With DFT (PBEsol), we obtain for In<sub>6</sub>AlAs<sub>7</sub> [No. 160] a ΔE<sub>f</sub> of -0.22 eV per atom. Calculations on ZnSbAs [No. 156] (biaxially strained by -4.5% in the (0001) plane) with DFT-LDA yield an atomic volume of 19.7 Å³/atom. With PET-MAD-S 1.6 (machine-learned potential), we obtain for In<sub>6</sub>N<sub>3</sub>As<sub>2</sub>Sb [No. 8] an arithmetic mean of the Voigt and Reuss shear moduli of 31.21 GPa, an E<sub>VRH</sub> of 82.58 GPa, a Poisson's ratio (Voigt–Reuss–Hill average) of 0.323, an empirically estimated Vickers hardness of 4.712 GPa, a longitudinal sound speed in the polycrystalline material of 4.355 km/s and a speed of sound (shear waves, polycrystal) of 2.226 km/s. Calculations on Ta<sub>6</sub>Bi<sub>2</sub>P [No. 189] with DFT (PBEsol) yield an average DOS within approximately ±0.2 eV of the Fermi level of 0.523 states/eV per atom. Calculations on PS<sub>3</sub>F [No. 7] with revPBE0 yield a calculated E<sub>g</sub>^dir of 4.222 eV. Calculations on Fe<sub>5</sub>Mn<sub>3</sub> [No. 139] with r2SCAN meta-GGA yield an atomic volume of 11.8 Å³/atom. With PET-OMat-S (machine-learned potential), we obtain for Y<sub>3</sub>MnO [No. 127] (remark: without LO-TO splitting) a top zone-centre optical mode of 333 cm^-1. With rev-vdW-DF2, we obtain for WV2CN2 [I4/mmm] an average DOS within approximately ±0.4 eV of the Fermi level of 0.798 states/eV per atom. With MACE-MPA-0 (machine-learned potential), we obtain for Ba<sub>2</sub>TiSnO<sub>6</sub> [No. 123] a ΔE<sub>f</sub> of -2.76 eV per atom. Calculations on COS [No. 160] with vdW-DF2 yield a K<sub>0</sub> of 8 GPa. With r2SCAN meta-GGA, we obtain for BeCdSiO4 [I-4] a harmonic average of the effective mass of holes over crystal directions of 1.884 mₑ, an arithmetic mean of the Voigt and Reuss shear moduli of 56.47 GPa, an E<sub>VRH</sub> of 146.4 GPa, a C<sub>11</sub> of 219.8 GPa and a C<sub>12</sub> of 104.6 GPa. With rSCAN, we obtain for a 2D sheet of BiOI (both in-plane lattice constants changed by +1.5%) a valence band maximum below the vacuum level of 6.75 eV. Calculations on HgCd<sub>6</sub>S<sub>7</sub> [No. 160] with GAM yield a calculated E<sub>gap</sub> of 1.06 eV. With PET-MAD-S 1.6 (machine-learned potential), we obtain for PbAl2S4 [I422] a K<sub>0</sub> of 43 GPa. Calculations on CrAs2 [Pnnm] (spins up-up-down-down) with TM yield an average DOS within approximately ±0.4 eV of the Fermi level of 0.369 states/eV per atom, a maximum spin magnetic moment on a single atom of 1.885 Bohr magnetons and a total energy with respect to the solution started from parallel spins of 33.60 meV per Cr atom. With DFT-LDA, we obtain for Ti4FeC2N3 [R3m] (remark: doubtful: it includes the strain energy of another functional's geometry) a ΔE<sub>f</sub> of -1.46 eV per atom. Calculations on Pt<sub>2</sub>Al [No. 62] with EAM (force field) (remark: doubtful: it relaxed to a cell whose proportions differ from the given one's by over 8%) yield an atomic volume of 15.0 Å³/atom. Calculations on Rb<sub>2</sub>GeSe<sub>2</sub>O<sub>8</sub> [No. 166] with SevenNet-l3i5 (machine-learned potential) yield a ΔE<sub>f</sub> of -1.07 eV per atom. Calculations on Mn<sub>2</sub>Cu<sub>9</sub>Sb [No. 123] with SevenNet-0 (machine-learned potential) yield an atomic volume of 13.2 Å³/atom. With MS2, we obtain for GaAl<sub>2</sub>C [No. 166] an average DOS within approximately ±0.2 eV of the Fermi level of 0.113 states/eV per atom. Calculations on K<sub>3</sub>TeF [No. 221] with DFT (PBEsol) yield an effective mass of electrons of 0.26 mₑ. Calculations on Si<sub>2</sub>S<sub>3</sub>Se [No. 2] (P-1 ordered phase, 0% dissimilar pairs) with r2SCAN+D4 (remark: doubtful: it includes the strain energy of another functional's geometry) yield a ΔE<sub>f</sub> of -0.73 eV per atom. With PET-OMat-S (machine-learned potential), we obtain for Ba4PtAu [C2/m] (remark: without LO-TO splitting) a top zone-centre optical mode of 93 cm^-1. With DFT-LDA, we obtain for HfNbN [No. 129] an average DOS within approximately ±0.2 eV of the Fermi level of 0.497 states/eV per atom.